Computed values

Calculations on NaGaSn3 in Pnma with HSE06+D3 yield a theoretical direct gap E_g^dir of 0.33 eV, a density of 5.57 g cm⁻³ and an energy above the convex hull of competing phases of 23 meV per atom.